Calculated properties

germanium ad-atom on a single freestanding sheet of 2H-phase MoS2 by hybrid DFT (HSE06) → highest stable charge 2 e, lowest stable charge 0.00 e
GaAl7N8 (space group Cm), Co on Ga's site, an ordered alloy by hybrid DFT (HSE06) (remark: this method missed its lab check) → highest stable charge 1 e, lowest stable charge -1 e
cubic boron phosphide, Mo_i center by DD-RSH-CAM (remark: a lower state may be missing; a charge may not be stable; this method missed its lab check) → highest stable charge 2 e
C (space group Fd-3m), interstitial Al by DD-RSH-CAM (remark: a lower state may be missing; this method missed its lab check) → highest stable charge 3 e, lowest stable charge -2 e
CuAu-I GaAlAs2, W_i center, alloy with ordered site occupancies by DD-RSH-CAM (remark: a lower state may be missing; a charge may not be stable; this method missed its lab check) → highest stable charge 3 e
ceria (cerium dioxide), Na_Ce center by hybrid DFT (HSE06) → highest stable charge 1 e, lowest stable charge -3 e
cubic STO, Zr_Sr center by hybrid DFT (HSE06) (remark: a further charge may be stable) → highest stable charge 2 e, lowest stable charge 0.00 e
4H-SiC (space group P63mc), interstitial Ni by DD-RSH-CAM (remark: a lower state may be missing; a further charge may be stable; this method missed its lab check) → highest stable charge 2 e, lowest stable charge 0.00 e
α-aluminum oxide, Mn_Al center by r2SCAN with HSE06 band edges (remark: a further charge may be stable; this method missed its lab check) → highest stable charge 1 e, lowest stable charge -1 e
corundum-type gallium(III) oxide, Fe_Ga center by DD-RSH-CAM (remark: the carriers may be the host's own; a charge may not be stable; a further charge may be stable; this method missed its lab check) → highest stable charge 3 e
orthorhombic antimony triselenide, Na_Sb center, 4c Wyckoff site, 6 Se neighbors, mean distance 2.95 Å by hybrid DFT (HSE06) (remark: a further charge may be stable) → highest stable charge 0.00 e, lowest stable charge -2 e
α-quartz GeO2 (space group P3121), As on Ge's site by hybrid DFT (HSE06) (remark: this method missed its lab check) → highest stable charge 1 e, lowest stable charge -1 e
HfZrO4 (space group Cmmm), interstitial C by r2SCAN with HSE06 band edges (remark: a lower state may be missing; a further charge may be stable) → highest stable charge 4 e, lowest stable charge -2 e
h-boron nitride, Na_i center by r2SCAN+rVV10 with HSE06 band edges (remark: a lower state may be missing; a further charge may be stable) → highest stable charge 1 e, lowest stable charge 0.00 e
GaAs (gallium(III) arsenide), N_i center by r2SCAN with HSE06 band edges (remark: a lower state may be missing) → highest stable charge 1 e, lowest stable charge -1 e
GaSb (gallium antimonide), Ti_i center by hybrid DFT (HSE06) (remark: a lower state may be missing; a charge may not be stable; a further charge may be stable; this method missed its lab check) → highest stable charge 2 e